DFT results

gas-phase reaction Zr(N(CH3)2)4 → Zr(N(CH3)2)3(CH3N) + CH3
functional: optB88-vdW//PBE0-D3(BJ)
remark: not checked against measurements
ΔHr(T = 298 K): 317.3 kJ/mol

clean surface of amorphous InGaZnO4, etch step *In + *OH + HBr(g) → *In-Br + H2O(g) (HBr turning OH into H2O, with its Br going to In; once the site has reacted with 1 HBr), 1.16 nm² supercell
functional: transition-state theory on rev-vdW-DF2//r²SCAN+rVV10
remark: not checked against measurements; one patch of a glass that a learned potential made; the reference surface relaxed to a lower form
log10 of the reaction rate per free site (s⁻¹) from the gas at 1 Torr and 600 °C: 3.8
log10 k (k in s⁻¹) at 25 °C, starting from the adsorbed state: 7.0
log10 k (k in s⁻¹) at 250 °C, starting from the adsorbed state: 9.3
log10 k (k in s⁻¹) at 600 °C, starting from the adsorbed state: 10.5